{"formula": "MgNi4O8", "sg": "R-3m", "xc": "HSE06", "remark": "without scattering by spins", "lattice thermal conductivity along a at 300 K by the Boltzmann equation in HSE06 [W/(m K)]": 41.88, "lattice thermal conductivity along b at 300 K by the Boltzmann equation in HSE06 [W/(m K)]": 41.88, "lattice thermal conductivity along c at 300 K by the Boltzmann equation in HSE06 [W/(m K)]": 8.44, "mean lattice thermal conductivity with one isotope of each element at 300 K by the Boltzmann equation in HSE06 [W/(m K)]": 31.86, "lattice thermal conductivity in HSE06 at 300 K in the best direction [W/(m K)]": 41.88}
{"formula": "Al2 Ga4 O9", "sg": "P-3c1, No. 165", "xc": "HSE06", "lattice thermal conductivity along a at 300 K by the Boltzmann equation in HSE06 [W/(m K)]": 10.90, "lattice thermal conductivity along b at 300 K by the Boltzmann equation in HSE06 [W/(m K)]": 10.90, "lattice thermal conductivity along c at 300 K by the Boltzmann equation in HSE06 [W/(m K)]": 14.34, "free path beyond which half of the heat is carried at 300 K by the Boltzmann equation in HSE06 [nm]": 85.6, "mean lattice thermal conductivity with one isotope of each element at 300 K by the Boltzmann equation in HSE06 [W/(m K)]": 12.22, "share of the heat-carrying phonons' scattering that is by four-phonon collisions at 300 K by the Boltzmann equation in HSE06 [%]": 4.7}
{"formula": "cubic BaSnO3", "sg": "Pm-3m, No. 221", "xc": "HSE06", "lattice thermal conductivity along a at 300 K by the Boltzmann equation in HSE06 [W/(m K)]": 7.95, "lattice thermal conductivity along b at 300 K by the Boltzmann equation in HSE06 [W/(m K)]": 7.95, "lattice thermal conductivity along c at 300 K by the Boltzmann equation in HSE06 [W/(m K)]": 7.95, "free path beyond which half of the heat is carried at 300 K by the Boltzmann equation in HSE06 [nm]": 12.6, "mean lattice thermal conductivity with one isotope of each element at 300 K by the Boltzmann equation in HSE06 [W/(m K)]": 8.03, "share of the heat-carrying phonons' scattering that is by four-phonon collisions at 300 K by the Boltzmann equation in HSE06 [%]": 13.9, "expt.": "thermal conductivity 9.7 W/(m K) (cubic, ceramic, 298 K), thermal conductivity 9.7 W/(m K) (cubic, ceramic, 298 K, about 95% dense, laser flash)"}
{"formula": "Sr2AlNbO6", "sg": "Fm-3m", "xc": "HSE06", "lattice thermal conductivity along a at 300 K by the Boltzmann equation in HSE06 [W/(m K)]": 8.68, "lattice thermal conductivity along b at 300 K by the Boltzmann equation in HSE06 [W/(m K)]": 8.68, "lattice thermal conductivity along c at 300 K by the Boltzmann equation in HSE06 [W/(m K)]": 8.68, "free path beyond which half of the heat is carried at 300 K by the Boltzmann equation in HSE06 [nm]": 6.5, "mean lattice thermal conductivity with one isotope of each element at 300 K by the Boltzmann equation in HSE06 [W/(m K)]": 8.71, "share of the heat-carrying phonons' scattering that is by four-phonon collisions at 300 K by the Boltzmann equation in HSE06 [%]": 18.1}
{"formula": "ordered Mg0.125Zn0.875O", "sg": "P3m1, No. 156", "xc": "HSE06", "lattice thermal conductivity along a at 300 K by the Boltzmann equation in HSE06 [W/(m K)]": 33.26, "lattice thermal conductivity along b at 300 K by the Boltzmann equation in HSE06 [W/(m K)]": 33.26, "lattice thermal conductivity along c at 300 K by the Boltzmann equation in HSE06 [W/(m K)]": 37.25, "free path beyond which half of the heat is carried at 300 K by the Boltzmann equation in HSE06 [nm]": 205.3, "mean lattice thermal conductivity with one isotope of each element at 300 K by the Boltzmann equation in HSE06 [W/(m K)]": 37.24, "share of the heat-carrying phonons' scattering that is by four-phonon collisions at 300 K by the Boltzmann equation in HSE06 [%]": 9.0}
{"formula": "Hg1 Mg1 S4 Zn2", "sg": "I-42m, No. 121", "xc": "HSE06", "lattice thermal conductivity along a at 300 K by the Boltzmann equation in HSE06 [W/(m K)]": 5.13, "lattice thermal conductivity along b at 300 K by the Boltzmann equation in HSE06 [W/(m K)]": 5.13, "lattice thermal conductivity along c at 300 K by the Boltzmann equation in HSE06 [W/(m K)]": 4.38, "free path beyond which half of the heat is carried at 300 K by the Boltzmann equation in HSE06 [nm]": 164.1, "mean lattice thermal conductivity with one isotope of each element at 300 K by the Boltzmann equation in HSE06 [W/(m K)]": 4.98, "share of the heat-carrying phonons' scattering that is by four-phonon collisions at 300 K by the Boltzmann equation in HSE06 [%]": 20.6}
{"formula": "Ag1 Ga1 S3 Zn1", "sg": "Cm, No. 8", "xc": "HSE06", "lattice thermal conductivity along a at 300 K by the Boltzmann equation in HSE06 [W/(m K)]": 3.44, "lattice thermal conductivity along b at 300 K by the Boltzmann equation in HSE06 [W/(m K)]": 4.42, "lattice thermal conductivity along c at 300 K by the Boltzmann equation in HSE06 [W/(m K)]": 3.50, "free path beyond which half of the heat is carried at 300 K by the Boltzmann equation in HSE06 [nm]": 170.5, "mean lattice thermal conductivity with one isotope of each element at 300 K by the Boltzmann equation in HSE06 [W/(m K)]": 3.89, "share of the heat-carrying phonons' scattering that is by four-phonon collisions at 300 K by the Boltzmann equation in HSE06 [%]": 25.1}
{"formula": "Ca2In2O5", "sg": "Pnma", "xc": "HSE06", "lattice thermal conductivity along a at 300 K by the Boltzmann equation in HSE06 [W/(m K)]": 4.37, "lattice thermal conductivity along b at 300 K by the Boltzmann equation in HSE06 [W/(m K)]": 3.90, "lattice thermal conductivity along c at 300 K by the Boltzmann equation in HSE06 [W/(m K)]": 3.76, "free path beyond which half of the heat is carried at 300 K by the Boltzmann equation in HSE06 [nm]": 27.2, "mean lattice thermal conductivity with one isotope of each element at 300 K by the Boltzmann equation in HSE06 [W/(m K)]": 4.04, "share of the heat-carrying phonons' scattering that is by four-phonon collisions at 300 K by the Boltzmann equation in HSE06 [%]": 6.5}
{"formula": "ordered Ga0.5Al0.5Sb", "sg": "R3m, No. 160", "xc": "HSE06", "lattice thermal conductivity along a at 300 K by the Boltzmann equation in HSE06 [W/(m K)]": 44.12, "lattice thermal conductivity along b at 300 K by the Boltzmann equation in HSE06 [W/(m K)]": 44.12, "lattice thermal conductivity along c at 300 K by the Boltzmann equation in HSE06 [W/(m K)]": 41.41, "free path beyond which half of the heat is carried at 300 K by the Boltzmann equation in HSE06 [nm]": 998.2, "mean lattice thermal conductivity with one isotope of each element at 300 K by the Boltzmann equation in HSE06 [W/(m K)]": 44.19, "share of the heat-carrying phonons' scattering that is by four-phonon collisions at 300 K by the Boltzmann equation in HSE06 [%]": 17.0}
{"formula": "Cu2CdSiTe2S2", "sg": "C2", "xc": "HSE06", "lattice thermal conductivity along a at 300 K by the Boltzmann equation in HSE06 [W/(m K)]": 3.22, "lattice thermal conductivity along b at 300 K by the Boltzmann equation in HSE06 [W/(m K)]": 3.62, "lattice thermal conductivity along c at 300 K by the Boltzmann equation in HSE06 [W/(m K)]": 3.65, "free path beyond which half of the heat is carried at 300 K by the Boltzmann equation in HSE06 [nm]": 127.6, "mean lattice thermal conductivity with one isotope of each element at 300 K by the Boltzmann equation in HSE06 [W/(m K)]": 3.51, "share of the heat-carrying phonons' scattering that is by four-phonon collisions at 300 K by the Boltzmann equation in HSE06 [%]": 13.5}
{"formula": "B2 O6 Pb1 Sn1", "sg": "R-3, No. 148", "xc": "HSE06", "lattice thermal conductivity along a at 300 K by the Boltzmann equation in HSE06 [W/(m K)]": 4.88, "lattice thermal conductivity along b at 300 K by the Boltzmann equation in HSE06 [W/(m K)]": 4.88, "lattice thermal conductivity along c at 300 K by the Boltzmann equation in HSE06 [W/(m K)]": 2.78, "free path beyond which half of the heat is carried at 300 K by the Boltzmann equation in HSE06 [nm]": 13.9, "mean lattice thermal conductivity with one isotope of each element at 300 K by the Boltzmann equation in HSE06 [W/(m K)]": 4.25, "share of the heat-carrying phonons' scattering that is by four-phonon collisions at 300 K by the Boltzmann equation in HSE06 [%]": 12.2}
{"formula": "ordered Mg0.8Zn0.2Se", "sg": "R3m, No. 160", "xc": "HSE06", "lattice thermal conductivity along a at 300 K by the Boltzmann equation in HSE06 [W/(m K)]": 15.14, "lattice thermal conductivity along b at 300 K by the Boltzmann equation in HSE06 [W/(m K)]": 15.14, "lattice thermal conductivity along c at 300 K by the Boltzmann equation in HSE06 [W/(m K)]": 10.84, "free path beyond which half of the heat is carried at 300 K by the Boltzmann equation in HSE06 [nm]": 74.6, "mean lattice thermal conductivity with one isotope of each element at 300 K by the Boltzmann equation in HSE06 [W/(m K)]": 14.62, "share of the heat-carrying phonons' scattering that is by four-phonon collisions at 300 K by the Boltzmann equation in HSE06 [%]": 14.6}